hafnon (hafnium orthosilicate), Ru substitutional on Hf, 1 of 8 replaced
functional: SOGGA
net spin moment of the cell: 4 μB
largest spin moment on one atom: 2.804 μB

AsSeCl, neutral As-on-Se antisite defect in a sheet, 36-atom supercell
functional: LDA
remark: doubtful
net spin moment of the cell: 0.027 μB
largest spin moment on one atom: 0.004 μB

RuY6I10 (P-1), neutral O interstitial, 34-atom supercell
functional: r2SCAN
net spin moment of the cell: 0.000 μB
largest spin moment on one atom: 0.222 μB

monoclinic zinc diarsenide, Mn substitutional on As (site 3 of 4), 1 of 16 replaced
functional: r2SCAN
net spin moment of the cell: 4 μB
largest spin moment on one atom: 4.054 μB